Calculated properties

compound  space group  system  method  remark  result
Al₃Ru₂  I4/mmm  titanium impurity atoms dissolved, chemical-potential range limited by precipitation of the pure elements or by vacancies forming spontaneously, without other compounds as competing phases  optB86b-vdW on r2SCAN geometries  the same calculation in r2SCAN missed its lab check; this route is in doubt  equilibrium activation energy of diffusion by Ru vacancies, from its most stable site (Ru-rich) 7.85 eV; equilibrium activation energy of diffusion by Al vacancies, from its most stable site (Ru-rich) 2.78 eV; equilibrium activation energy of diffusion by Ru vacancies, from its most stable site (Al-rich) 3.67 eV; equilibrium activation energy of diffusion by Al vacancies, from its most stable site (Al-rich) 4.18 eV
RuTi  Pm3̄m  scandium impurity atoms dissolved, chemical-potential range limited by precipitation of the pure elements or by vacancies forming spontaneously, without other compounds as competing phases  r2SCAN  this method missed its lab check; may not be converged with the cell's size; this route is in doubt  equilibrium activation energy of diffusion by Ru vacancies, from its most stable site (Ru-rich) 10.89 eV; equilibrium activation energy of diffusion by Ru vacancies, from its most stable site (Ti-rich) 5.80 eV